Calculated properties

Task: estimate the RPBE//rev-vdW-DF2 result for Mo(CH$_{2}$CHCH$_{2}$)(CO)$_{2}$* → Mo(CH$_{2}$CHCH$_{2}$)(CO)* + CO* on Mo(110).
Answer: E$_{a}$ from the adsorbed reactant 0.02 eV

Task: estimate the optB88-vdW//rev-vdW-DF2 result for *Al(CH$_{3}$)$_{2}$F → *Al(CH$_{3}$)$_{2}$ + *F over Rh(111) (remark: the same calculation in rev-vdW-DF2 missed its lab check).
Answer: E$_{a}$ from the adsorbed reactant 1.41 eV and transition-state energy referenced to the vapor-phase reactant -0.47 eV

Q: What does optB88-vdW//rev-vdW-DF2 give for the reaction SiH3N(C(CH3)(NCH3))(CH3)* → SiH2N(C(CH3)(NCH3))(CH3)* + H* on Ru(10-15) (remark: the same calculation in rev-vdW-DF2 missed its lab check; it probably has a faster way to split)?
A: The E$_{a}$ from the adsorbed reactant is 0.03 eV and the transition-state energy referenced to the vapor-phase reactant is -4.33 eV.

Q: What does rev-vdW-DF2 give for the reaction N2H4* → NH2NH* + H* on Ir(111) precovered with 1.9 (MeCp) per nm² (1.61 nm² cell) (remark: this method missed its lab check on clean surfaces' barriers)?
A: The E$_{a}$ from the adsorbed reactant is 0.73 eV and the reverse activation barrier from the separately adsorbed products is 0.95 eV.

Task: estimate the optB88-vdW//rev-vdW-DF2 result for the reaction Ni(CH2CHCH)(Cp)* → Ni(Cp)* + CH2CHCH* on Si-terminated NiSi2(111) (remark: the same calculation in rev-vdW-DF2 missed its lab check; DFT didn't follow the whole path).
Answer: E$_{a}$ from the adsorbed reactant 0.20 eV

Task: estimate the optB88-vdW//rev-vdW-DF2 result for the reaction CH3CCH2* → CH2CCH2* + H* on Mo/N-terminated β-Mo2N(001) (remark: the same calculation in rev-vdW-DF2 missed its lab check).
Answer: E$_{a}$ from the adsorbed reactant 0.26 eV